{"formula": "chalcopyrite lithium indium ditelluride (101) surface", "xc": "r2SCAN meta-GGA", "surface energy [J m⁻²]": 0.36}
{"formula": "CdTeO2F2", "sg": "I41md", "case": "(211) surface", "xc": "r2SCAN meta-GGA", "surface energy [J m⁻²]": 0.33}
{"formula": "Co₁₅Ni₂Pd intermetallic", "sg": "P6̄2m", "case": "(0001) face", "xc": "r2SCAN meta-GGA", "surface energy [J m⁻²]": 1.92}
{"formula": "vanadium(II) oxide (VO)", "sg": "C2/m", "case": "(010) face", "xc": "r2SCAN meta-GGA", "surface energy [J m⁻²]": 1.31}
{"formula": "ordered Cs₀.₅Li₀.₅Ge (311) surface", "sg": "Fd3̄m", "xc": "r2SCAN meta-GGA", "remark": "may be polar", "surface energy [J m⁻²]": 0.40}
{"formula": "scandium nickel phosphide (ScNi₄P₂)", "sg": "R3̄m", "case": "(101̄7) face, spin-paired calculation", "xc": "r2SCAN meta-GGA", "surface energy [J m⁻²]": 1.56}
{"formula": "zirconium molybdenum nitride (ZrMoN₂)", "sg": "P6₃/mmc", "case": "(101̄1) face", "xc": "r2SCAN meta-GGA", "surface energy [J m⁻²]": 1.36}
{"formula": "nickel palladium chloride (NiPdCl₄)", "sg": "P2/m", "case": "(102̄) face", "xc": "r²SCAN+U", "surface energy [J m⁻²]": 0.13}
{"formula": "half-Heusler MgCuSb", "sg": "F-43m", "case": "(331) surface", "xc": "r2SCAN meta-GGA", "surface energy [J m⁻²]": 0.94}
{"formula": "barium technetium oxide (BaTcO₃)", "sg": "Pm3̄m", "case": "(110) face", "xc": "r2SCAN meta-GGA", "surface energy [J m⁻²]": 1.50}
{"formula": "nickel indium ruthenium oxide (Ni₂InRuO₆)", "sg": "R3", "case": "(011̄5) face", "xc": "r²SCAN+U", "remark": "may be polar", "surface energy [J m⁻²]": 1.48}
{"formula": "Ti₃CrSn₈ intermetallic", "sg": "C2", "case": "(010) face", "xc": "r2SCAN meta-GGA", "surface energy [J m⁻²]": 0.75}
{"formula": "ordered AlSb₀.₅As₀.₅ (211) surface", "sg": "I4̄2d", "xc": "r2SCAN meta-GGA", "surface energy [J m⁻²]": 0.82}
{"formula": "Sm2MoMn3Ge4", "sg": "P-4m2", "case": "(103) surface", "xc": "r2SCAN meta-GGA", "surface energy [J m⁻²]": 1.17}
{"formula": "MnHfO3", "sg": "R-3", "case": "(0001) surface", "xc": "r2SCAN meta-GGA", "surface energy [J m⁻²]": 0.74}
{"formula": "SnTeS₄ (0001) surface", "sg": "P3̄m1", "xc": "r²SCAN+rVV10", "surface energy [J m⁻²]": 0.14}
{"formula": "high-pressure monoclinic niobium trisulphide (201) surface", "xc": "r²SCAN+rVV10", "surface energy [J m⁻²]": 0.22}
{"formula": "Ag3NiPd6Se8", "sg": "P1", "case": "(-121) surface", "xc": "r2SCAN meta-GGA", "surface energy [J m⁻²]": 0.73}
{"formula": "Nb₂O₃I₄ (201) surface", "sg": "C2/c", "xc": "r²SCAN+D4", "surface energy [J m⁻²]": 0.17}
{"formula": "RuSb₂O₆ (110) surface", "sg": "P4₂/mnm", "xc": "r2SCAN meta-GGA", "surface energy [J m⁻²]": 0.52}
{"formula": "CuNb₂Br₂F₁₂ (011̄) surface", "sg": "P1̄", "xc": "r²SCAN+rVV10", "surface energy [J m⁻²]": 0.21}
{"formula": "Be₇B₂C₃ (0001) surface", "sg": "P6₃mc", "xc": "r2SCAN meta-GGA", "remark": "may be polar", "surface energy [J m⁻²]": 1.53}
{"formula": "AgGe₄As₃ (221) surface", "sg": "P4̄3m", "xc": "r2SCAN meta-GGA", "surface energy [J m⁻²]": 0.40}
{"formula": "zinc rhenium chloride (ZnReCl₆)", "sg": "P3̄1c", "case": "(0001) face", "xc": "r²SCAN+rVV10", "surface energy [J m⁻²]": 0.11}